DFT results

Sr2HfTiO6 (space group I4/m) by SevenNet-l3i5 (machine-learned potential) → lowest optical phonon at the zone centre (negative if imaginary) -42.66 cm⁻¹
SnGeO4 (space group Cmmm), +2% uniaxial strain along [001] by rigid-ion Morse (force field) → volume 10.7 Å³/atom
Ti2Si3C5 (space group P3m1), -0.5% uniaxial strain along [0001] by PBEsol (remark: doubtful) → static permittivity 18.0
Ag3CuCl2Br2 (space group R-3m), at 2 GPa by GFN1-xTB (tight binding) → volume 21.2 Å³/atom